DFT results

Task: estimate the PBE-D4 result for ZSM-22-type SiGeO4 (TON) with 2 CF2 linkages.
Answer: static permittivity 4.33, binding of H2O 36.4 kJ/mol and density 2.63 g/cm³

Q: What does PBE perturbation theory for the electronic part and Born charges, with r2SCAN-D4 force constants give for SiGeO4 in the CHA framework with CH2 at 0 bridging sites?
A: The static permittivity is 3.30.

Task: estimate the PBE perturbation theory with r2SCAN-D4 force constants result for beryllium zeolitic imidazolate framework with fluorine in the 2-position and chlorine in the 4,5-positions.
Answer: static permittivity 2.51

Task: estimate the PBE-D3 result for SiO2 in the ITW zeolite structure with 1 –CF2– links.
Answer: static permittivity 3.47, binding of H2O 38.2 kJ/mol and density 1.92 g/cm³